Calculated properties

Task: estimate the rVV10 result for a two-dimensional structure of C₃NH₅Br [P1̄, No. 2] (1 layer).
Answer: ionisation energy 6.8 eV

Task: estimate the PBEsol result for RbAgCdSe₂ [I4̄m2, No. 119].
Answer: volume 26 Å³ per atom

Task: estimate the PET-OMat-S (machine-learned potential) result for the (10-10) surface of Sc3RuCo2Sn3 [P-62m] (6.4 Å film).
Answer: surface energy γ 1.4 J m⁻²

Q: What does LDA give for Hf₃VS₄Se₄ [Pm, No. 6]?
A: The electronic DOS in a window of about ±0.4 eV centered on the Fermi energy is 0.363 states/eV per atom, the degree of spin polarisation around E_F is 62.97 % and the largest local magnetic moment (spin contribution) is 1.069 Bohr magnetons.

Task: estimate the BEEF-vdW result for LaYBi [P4/nmm].
Answer: electronic DOS in a window of about ±0.2 eV centered on the Fermi energy 1.026 states/eV per atom

Q: What does MS-PBEl give for Zn substituting for Cu in TiCuAl [I4mm] (1 in 9)?
A: The electronic DOS in a window of about ±0.4 eV centered on the Fermi energy is 0.637 states/eV per atom.

Task: estimate the HSE06 result for Ba₂TaN₃(001) surface [C2/c, No. 15] (6.6 Å film).
Answer: EA 1.4 eV

Q: What does PET-MAD-S 1.6 (machine-learned potential) give for Zr₅Ge₃N [P6₃/mcm, No. 193]?
A: The enthalpy of formation is -1.2 eV per atom.

Q: What does r²SCAN give for Y₄ZnC₂Bi [P6̄m2, No. 187]?
A: The electronic DOS in a window of about ±0.2 eV centered on the Fermi energy is 0.720 states/eV per atom.

Q: What does HSE06 give for a (110)-oriented film of Mn₂Fe₃Co₂ (about 11 Å thick (on the ordered crystal's own axes), with Pd for the outermost Co)?
A: The electronic DOS in a window of about ±0.2 eV centered on the Fermi energy is 0.279 states/eV per atom, the degree of spin polarisation around E_F is -5.69 % and the largest local magnetic moment (spin contribution) is 3.775 Bohr magnetons.

Q: What does rVV10 give for HgInCl [I4/mmm]?
A: The enthalpy of formation is -0.7 eV per atom.

Task: estimate the HSE06 result for YPt₃P [Pm, No. 6].
Answer: electronic DOS in a window of about ±0.4 eV centered on the Fermi energy 0.366 states/eV per atom

Q: What does r²SCAN give for a neutral Al vacancy (site 1 of 2) in MgAl4O7 [C2/c] (48-atom cell, from the pure elements)?
A: The energy of formation is 13.0 eV.

Q: What does r²SCAN give for a neutral chlorine vacancy defect (Va_{Cl}) in CsCrVCl₆ [P312, No. 149] (27-atom cell) (remark: doubtful)?
A: The calculated maximum gap around the Fermi energy is 0.713 eV.

Task: estimate the rSCAN result for a sheet of AsSeCl [P3m1] (1 layer) (remark: doubtful).
Answer: EA 4.1 eV

Q: What does HSE06 give for tetragonal scheelite BiVO₄?
A: The calculated E_g (direct) is 3.490 eV.